Crystal & Symmetry & Case & Method & Remark & Result \\
\hline
NiFeGe$_{2}$ & Pmc2$_{1}$ & - & PET-OMat-S (machine-learned potential) & without LO-TO splitting & highest zone-center phonon 299 cm⁻¹ \\
MoCoSi$_{4}$ & Cmme & - & MACE-MPA-0 (machine-learned potential) & - & lowest optical phonon at the zone centre (negative if imaginary) -39.35 cm⁻¹ \\
Al$_{8}$Te$_{3}$Se$_{3}$S$_{2}$ & Pm & in the Ga$_{8}$Te$_{3}$Se$_{3}$S$_{2}$ lattice & PBE+D3(BJ) & - & calculated band gap 0.7 eV \\
HZO & P$\bar{4}$m2 & biaxially strained by +0.5% in the (001) plane & DFT-PBE & - & calculated band gap 4.2 eV \\
Sc2Se2Te & - & sheet & DFT-PBEsol & - & hole mass (harmonic mean over directions) 0.171 m_e \\
WTaO$_{4}$ & P$\bar{6}$m2 & biaxially strained by -0.75% in the (0001) plane & optB86b-vdW & - & density of states within about 0.2 eV of the Fermi level 0.502 states/eV per atom \\
silica & C2/c & +0.8% [001] uniaxial strain & PW91 & doubtful & hole mass (harmonic mean over directions) 2.463 m_e \\
Cr$_{2}$Cu$_{6}$O$_{8}$BrCl & P4mm & - & PET-OMat-S (machine-learned potential) & - & shear modulus (Hill average) 22.55 GPa; Young's modulus (Hill average) 63.74 GPa; elastic constant C11 153.8 GPa; elastic constant C12 108.2 GPa; elastic constant C13 103.3 GPa; elastic constant C33 164.7 GPa \\
NiIn4 & Ccce & -1% biaxial strain in the (001) plane & DFT-PBEsol & - & density of states within about 0.4 eV of the Fermi level 0.483 states/eV per atom; energy relative to the unstrained cell 2.038 meV/atom; mean in-plane stress, positive in tension -1.227 GPa \\
monoclinic Sc4In2GaAlN8 & Cm & +4.5% strain along [010], no Poisson relaxation & DFT-PBEsol & - & hole mass (harmonic mean over directions) 0.566 m_e; energy relative to the unstrained cell 24.94 meV/atom; uniaxial stress, positive in tension 15.65 GPa \\
MoWN$_{2}$ & P6$_{3}$/mmc & - & MACE-MPA-0 (machine-learned potential) & - & shear modulus (Hill average) 228.7 GPa; Young's modulus (Hill average) 589.2 GPa; elastic constant C11 749.7 GPa; elastic constant C12 353.6 GPa; elastic constant C13 252.4 GPa; elastic constant C33 959.8 GPa \\
zirconium nitride chloride & - & two-dimensional (2D) nanosheet, isotropic in-plane strain of +1.2% & DFT-PBEsol & - & mean distance to the nearest neighbour 2.294 Å; height between the outermost atoms 5.554 Å; shortest distance from N to its first shell of neighbours 2.138 Å; longest distance from N to its first shell of neighbours 2.154 Å \\